Simulation summary

A substitutional zirconium impurity at the hafnium site in amorphous Hf18.18Si18.18O45.45N18.18 (configurational average over sites, EF − E_VBM = 0 eV, elemental reservoirs ω-Zr (P6/mmm) and hcp Hf (P6_3/mmc)) was studied in r2SCAN (remark: the same calculation in HSE06 failed its lab check in oxides; a learned potential made the glass), where its ΔHf of the defect, charge state +1 equals 0.02 eV, its ΔHf of the defect, charge state 0 equals 0.15 eV and its ΔHf of the defect, charge state -1 equals 3.30 eV.
amorphous 66.7HfO2–11.1Al2O3–22.2ZrO2 (mol%) was studied in r²SCAN+rVV10 (remark: a learned potential made the glass), where its average BEC of Al equals 3.05 e, its average BEC of Hf equals 4.97 e, its average BEC of O equals -2.43 e and its average BEC of Zr equals 5.07 e.
amorphous Al oxynitride with 39% N was studied in r²SCAN+rVV10 (remark: a learned potential made the glass), where its average BEC of Al equals 2.66 e, its average BEC of N equals -2.28 e and its average BEC of O equals -2.00 e.
Within r²SCAN+rVV10, amorphous 43.7SiO2–41.4ZrO2–14.9La2O3 (mol%) (remark: a learned potential made the glass) is found to have a cv (harmonic, 500 K) of 0.563 J g⁻¹ K⁻¹ and a cv (harmonic, 600 K) of 0.587 J g⁻¹ K⁻¹.